compound	space group	theory	excess enthalpy over a mechanical mixture of P63mc GaN and P63mc BN [meV atom⁻¹]
GaB7N8	No. 156	PET-MAD-S 1.6 (machine-learned potential)	167.4